Within r2SCAN+rVV10, HgGaSeBr (P3m1) is found to have a formation energy of -0.55 eV/atom.

Within r2SCAN, MoAl₅ (P321) is found to have a formation energy of -0.26 eV/atom.